Calculated properties

When Al2PAs in #31 (uniaxial strain ∥ [010]: +1.2%) is calculated with vdW-DF-cx, the hole eff. mass (directional harmonic avg.) is 0.387 m₀.
We ran r2SCAN on MgTl2Se4 in P-42m and found that its hole eff. mass (directional harmonic avg.) is 0.248 m₀.
When delafossite silver indium oxide in #166 ((11-20)-plane biaxial strain: -1%) is calculated with PBEsol (remark: doubtful: the gap is so narrow that the bands may be inverted), the hole eff. mass (directional harmonic avg.) is 0.872 m₀.
When C5H8Se3 in #15 is calculated with TASK, the hole eff. mass (directional harmonic avg.) is 2.929 m₀.
When Mg2Si2SbPAs2 in #1 is calculated with r2SCAN, the hole eff. mass (directional harmonic avg.) is 0.270 m₀.
We ran PBEsol on lithium metagermanate (Li2GeO3) in #44 and found that its hole eff. mass (directional harmonic avg.) is 2.156 m₀.
We ran r2SCAN on Ca5P8 in #12 ((001)-plane biaxial strain: -1%) and found that its hole eff. mass (directional harmonic avg.) is 0.609 m₀, its strain energy is 1.892 meV/atom and its ⟨σ_∥⟩ (tension positive) is -1.301 GPa.
We ran LDA on SiC in P3m1 (-1% biaxial strain in the (11-20) plane) and found that its hole eff. mass (directional harmonic avg.) is 0.591 m₀. In experiments on unstrained SiC (alpha, wurtzite, P63mc), the hole mass is 1 m_e (300 K).
We ran PBEsol on Ag2BeSiTe3S in #1 and found that its hole eff. mass (directional harmonic avg.) is 0.231 m₀, its shear modulus (VRH average) is 20.56 GPa, its Hill Young's modulus E_H is 55.12 GPa, its VRH Poisson's ratio is 0.340 and its longitudinal acoustic velocity (polycrystalline average) is 3.898 km s⁻¹.
We ran r²SCAN+D3(BJ) on C4H10N12O8 in C2/c (at 3 GPa) (remark: doubtful: the k-points may have missed a band edge, or a crossing of bands) and found that its hole eff. mass (directional harmonic avg.) is 2.064 m₀.
When Mo2WS3Se3 in #8 is calculated with mTASK, the hole eff. mass (directional harmonic avg.) is 0.758 m₀.
We ran SCAN on LuAlO3 in #167 and found that its hole eff. mass (directional harmonic avg.) is 1.036 m₀.
When ZrO2 in Pca21 (+1.5% biaxial strain in the (010) plane) is calculated with PBEsol, the hole eff. mass (directional harmonic avg.) is 2.144 m₀, the strain energy is 5.464 meV/atom and the ⟨σ_∥⟩ (tension positive) is 5.363 GPa.
We ran r²SCAN+rVV10 on CdPb3SSe3 in #44 and found that its hole eff. mass (directional harmonic avg.) is 0.234 m₀.
We ran WC on scheelite-type calcium molybdenum oxide in #88 (sheared by +4.5% between the [110] and [001] axes) (remark: doubtful) and found that its hole eff. mass (directional harmonic avg.) is 2.063 m₀.
We ran r2SCAN on Li3NaK8As4 in #44 (fixed K8NaLi3P4 cell) and found that its hole eff. mass (directional harmonic avg.) is 0.930 m₀.
We ran vdW-DF-C09 on Bi3ScSb2S9 in #156 (remark: doubtful) and found that its hole eff. mass (directional harmonic avg.) is 1.292 m₀.
When LiBi2NbO6 in R3 is calculated with BEEF-vdW (remark: doubtful), the hole eff. mass (directional harmonic avg.) is 2.769 m₀.
We ran HSE06+D3(BJ) on scandium oxide chloride (ScOCl) in #12 (remark: doubtful) and found that its hole eff. mass (directional harmonic avg.) is 1.413 m₀.
When 2H-tungsten telluride is calculated with TM (remark: doubtful), the hole eff. mass (directional harmonic avg.) is 0.469 m₀.
When C6H3I2NSe3 in P-1 is calculated with TASK (remark: doubtful), the hole eff. mass (directional harmonic avg.) is 2.613 m₀.
When Mg3CdO4 in #166 is calculated with r2SCAN (remark: doubtful), the hole eff. mass (directional harmonic avg.) is 0.996 m₀.
When CH7F5N6O2S in P-1 is calculated with mBEEF (remark: doubtful), the hole eff. mass (directional harmonic avg.) is 6.942 m₀.
We ran r²SCAN+D3(BJ) on C4H8N10O8 in #2 (+1.6% equibiaxial strain in (010), other strain components zero) (remark: doubtful) and found that its hole eff. mass (directional harmonic avg.) is 8.347 m₀.